cubic BaFeO3 [Pm-3m, No. 221], Mn on the Fe site, 1 out of 7 by PBEsol+DMFT -> largest lasting magnetic moment of any d shell in the paramagnetic regime 3.794 Bohr magnetons, largest equal-time local magnetic moment of any d shell 3.939 Bohr magnetons